Computed values

When ordered WS$_{0.75}$Se$_{1.25}$ (#156) (ε$_{biax}$ = -1.2% in the (0001) plane) is calculated with r²SCAN+D3(BJ), the ε$_⊥$ (normal to the (0001) plane) is 0.473 %.
When PtSe (#160) (ε$_{biax}$ = +2% in the (0001) plane) is calculated with r2SCAN, the ε$_⊥$ (normal to the (0001) plane) is -2.003 %.
We ran PBEsol on AlB2-type B$_2$Sc (#191) (ε$_{biax}$ = -0.8% in the (0001) plane) and found that its ε$_⊥$ (normal to the (0001) plane) is 0.303 %.
When Mg2Hg2Se3Te (P3m1) (+2% biaxial strain in the (0001) plane) is calculated with r2SCAN, the ε$_⊥$ (normal to the (0001) plane) is -1.640 %.
We ran HSE06 on BeCd$_2$Te$_4$Zn (#160) (ε$_{biax}$ = +2% in the (0001) plane) and found that its ε$_⊥$ (normal to the (0001) plane) is -1.232 %.
We ran r2SCAN on AuAlS2 (R-3m) (+2% biaxial strain in the (0001) plane) and found that its ε$_⊥$ (normal to the (0001) plane) is -0.587 %.
We ran r2SCAN on Mg2SeTe (R3m) (-1.2% biaxial strain in the (0001) plane) and found that its ε$_⊥$ (normal to the (0001) plane) is 0.910 %.
We ran r2SCAN on Co$_9$Ta$_2$Ti (#164) (ε$_{biax}$ = +3% in the (0001) plane) and found that its ε$_⊥$ (normal to the (0001) plane) is -1.569 %.
We ran HSE06 on O$_6$PbRuTe (#149) (ε$_{biax}$ = -1% in the (0001) plane) and found that its ε$_⊥$ (normal to the (0001) plane) is 1.062 %.
When CdSnTe$_2$ (#156) (ε$_{biax}$ = +1.5% in the (0001) plane) is calculated with r²SCAN+rVV10, the ε$_⊥$ (normal to the (0001) plane) is -1.573 %.
When alpha-ILiO$_3$ (ε$_{biax}$ = -0.8% in the (0001) plane) is calculated with r2SCAN, the ε$_⊥$ (normal to the (0001) plane) is 0.278 %.
We ran HSE06 on Hf$_2$N$_2$Se (#194) (ε$_{biax}$ = +0.75% in the (0001) plane) and found that its ε$_⊥$ (normal to the (0001) plane) is -0.514 %.
When 1T-HfSe$_2$ (ε$_{biax}$ = -3.6% in the (0001) plane) is calculated with r²SCAN+D3(BJ), the ε$_⊥$ (normal to the (0001) plane) is 1.439 %.
We ran r2SCAN on GeSiSn (#156) (ε$_{biax}$ = -2% in the (0001) plane) and found that its ε$_⊥$ (normal to the (0001) plane) is 0.859 %.
We ran r2SCAN on Au$_2$CrO$_2$ (#164) (ε$_{biax}$ = -0.5% in the (0001) plane) and found that its ε$_⊥$ (normal to the (0001) plane) is 0.350 %.
We ran r2SCAN on Al$_2$GaN$_3$ (#186) (ε$_{biax}$ = +0.5% in the (0001) plane) and found that its ε$_⊥$ (normal to the (0001) plane) is -0.254 %.